First-principles data

According to r²SCAN, ordered CaLaAl₁.₅Ga₀.₅Si₂ (space group Cm) has a mean distance from Al to its 3 nearest neighbours of 2.421 Å and a mean distance from Ga to its 3 nearest neighbours of 2.421 Å.